Computed values

## Σ65 (810)[001] symmetric tilt grain boundary in fcc Cu
r²SCAN results
remark: not checked against measurements; a lower structure may exist; may depend on the cell's size
work of separation, W_sep: 2.89 J/m²

## Σ19 (331)[1-10] symmetric tilt grain boundary in diamond-cubic Si
r²SCAN results
remark: not checked against measurements
work of separation, W_sep: 3.09 J/m²

## Σ33 (225)[1-10] STGB in FCC Ir
r²SCAN results
remark: not checked against measurements
work of separation, W_sep: 4.95 J/m²

## Σ21 (4-21)[11-2] symmetric tilt grain boundary in bcc Ta
r²SCAN results
remark: not checked against measurements
work of separation, W_sep: 4.24 J/m²

## the (312) twin boundary in rutile SnO2
GGA-PBEsol results
remark: not checked against measurements; a lower structure may exist; may depend on the cell's size
work of separation, W_sep: 1.77 J/m²

## the (10-19)[1-210] symmetric tilt grain boundary in hcp Ru
GGA-PBEsol results
remark: not checked against measurements; the cut leaves faces that lie above the crystal's plain ones
work of separation, W_sep: 5.09 J/m²

## Σ25 (430)[001] symmetric tilt grain boundary in diamond-cubic C
GGA-PBEsol results
remark: not checked against measurements
work of separation, W_sep: 8.23 J/m²

## [010](201) symmetrical tilt boundary in β-tin
r²SCAN results
remark: not checked against measurements; r2SCAN puts another bulk phase lower; a lower structure may exist; the work of separation may be too high; the cut leaves faces that lie above the crystal's plain ones; may depend on the cell's size; the boundary is a wide layer
work of separation, W_sep: 0.89 J/m²

## the (10-13)[1-210] symmetric tilt grain boundary in hcp Hf
r²SCAN results
remark: not checked against measurements
work of separation, W_sep: 3.75 J/m²

## L12 Al₃Sc(111)/L12 Al₃Sc(111) interface with 3.5 × 10¹⁴ O atoms/cm², layers listed bottom to top, parallel close-packed rows, the two electrodes aligned
RPBE results
remark: the same calculation in r2SCAN missed its lab check; an idealized interface
work of separation at the weakest cut: 1.54 J/m²

## (113)[1-10] symmetric tilt boundary of C11b-WSi₂
r²SCAN results
remark: not checked against measurements
work of separation, W_sep: 3.35 J/m²

## Σ13 (510)[001] symmetric tilt grain boundary in fluorite NiSi2
r²SCAN results
remark: not checked against measurements; a lower structure may exist; the cut leaves faces that lie above the crystal's plain ones
work of separation, W_sep: 2.45 J/m²

## Σ11(332)[1-10] STGB in bcc Mo
RPBE results
remark: not checked against measurements
work of separation, W_sep: 3.97 J/m²

## twin boundary on the (411) plane in C11b MoSi₂
GGA-PBEsol results
remark: not checked against measurements; may not be converged; the cut leaves faces that lie above the crystal's plain ones
work of separation, W_sep: 3.88 J/m²

## Σ41 (443)[1-10] symmetric tilt grain boundary in CsCl-type NiAl
RPBE results
remark: not checked against measurements
work of separation, W_sep: 2.72 J/m²

## Σ43 (335)[1-10] symmetric tilt grain boundary in fluorite CoSi2
RPBE results
remark: not checked against measurements; may include another fault beside the boundary; a lower structure may exist; may depend on the cell's size
work of separation, W_sep: 2.28 J/m²

## Σ3 (110) twist grain boundary in bcc W
GGA-PBEsol results
remark: not checked against measurements
work of separation, W_sep: 6.33 J/m²

## the Σ73 (661)[1-10] symmetric tilt grain boundary in fcc Al
r²SCAN results
remark: not checked against measurements
work of separation, W_sep: 1.74 J/m²

## the (11-21)[1-100] symmetric tilt grain boundary in hcp Ti
RPBE results
remark: not checked against measurements; a lower structure may exist; may depend on the cell's size
work of separation, W_sep: 3.45 J/m²

## Σ19 (32-50) twin boundary in WC-type TaN
r²SCAN results
remark: not checked against measurements; a lower structure may exist
work of separation, W_sep: 4.32 J/m²

## the fcc Rh(111) / 7.1 H atoms per nm² / fcc Rh(111) junction, listed from the bottom up, close-packed rows parallel, the two leads aligned
r²SCAN results
remark: this method missed its lab check; an idealized interface; it has moments that may be an artifact
work of separation at the weakest cut: 3.52 J/m²

## Σ11 (113)[1-10] symmetric tilt grain boundary in CsCl-type RuAl
RPBE results
remark: not checked against measurements
work of separation, W_sep: 3.28 J/m²

## Σ19 (532)[-111] symmetric tilt grain boundary in rock-salt TiN
GGA-PBEsol results
remark: not checked against measurements
work of separation, W_sep: 2.92 J/m²

## 6.7 F atoms per nm² between two CsCl-type RuSi(110) crystals, stack given from the bottom upwards, close-packed rows aligned
GGA-PBEsol results
remark: the same calculation in r2SCAN missed its lab check; an idealized interface; the parted faces rebuild; a lower structure may exist
work of separation at the weakest cut: 2.10 J/m²

## the Σ13 (320)[001] symmetric tilt grain boundary in CsCl-type IrAl
r²SCAN results
remark: not checked against measurements
work of separation, W_sep: 3.01 J/m²

## the Σ11 (113)[1-10] symmetric tilt grain boundary in rock-salt HfN
r²SCAN results
remark: not checked against measurements
work of separation, W_sep: 3.00 J/m²

## Σ = 17 [1-10](223) symmetrical tilt boundary in diamond cubic germanium
GGA-PBEsol results
remark: not checked against measurements; a lower structure may exist; may not be converged; may depend on the cell's size
work of separation, W_sep: 1.80 J/m²

## (201) twin boundary in the monoclinic phase of HfO₂
HSE results
remark: not checked against measurements; the cut leaves faces that lie above the crystal's plain ones
work of separation, W_sep: 2.47 J/m²

## (132) TB in C54 TiSi₂, taking a as the shortest and c as the longest cell axis
GGA-PBEsol results
remark: not checked against measurements
work of separation, W_sep: 3.37 J/m²

## Σ41 (540)[001] symmetric tilt grain boundary in CsCl-type RhAl
r²SCAN results
remark: not checked against measurements; a lower structure may exist
work of separation, W_sep: 2.91 J/m²

## Σ3 ATGB with boundary planes (110) and (114) and tilt axis [1-10] in cubic rock-salt TaC
RPBE results
remark: not checked against measurements; the cut leaves faces that lie above the crystal's plain ones
work of separation, W_sep: 4.10 J/m²

## the Σ83 (735)[11-2] symmetric tilt grain boundary in rock-salt TiC
r²SCAN results
remark: not checked against measurements
work of separation, W_sep: 3.74 J/m²